Formula; Space group; Method; Highest zone-center phonon frequency of the computed cell [cm⁻¹]; Energy relative to the I-42d ordering [meV/atom]
orthorhombic CuGeP2; Ama2; SevenNet-0 (machine-learned potential); 299.8; 19.43